Calculated properties

## Ge(100)-(2×1) with the dangling bond of every dimer atom saturated by one H, surface Ge atom (bonded to H and 2 Ge, and to O of the adsorbate; level with the adsorbate-free surface's top heavy atom) beside reacted RuO4 (split into GeHO3Ru (with GeH from the slab, on Ge) and O (on Ge)), θ = 0.78 nm⁻²
r²SCAN+rVV10 results
remark: other products may be lower
germanium–hydrogen bond length: 1.55 angstrom
minimum bond distance r_min(Ge–Ge): 2.41 angstrom
largest bond length d(Ge–Ge): 2.44 angstrom
germanium–oxygen bond distance to the adsorbate: 1.79 angstrom

## OH/H-terminated Si0.5Ge0.5(100) (OH on Si and H on Ge of each dimer, alternating sides along the row), surface Ge atom (bonded to H and 3 Ge; 2.8 Å below the adsorbate-free surface's top heavy atom) beside reacted F2 (split into 2 × F (on Si)), θ = 0.82 nm⁻²
r²SCAN+rVV10 results
remark: one random arrangement of the alloy; other products may be lower
germanium–hydrogen bond length: 1.52 angstrom
minimum bond distance r_min(Ge–Ge): 2.41 angstrom
largest bond length d(Ge–Ge): 2.42 angstrom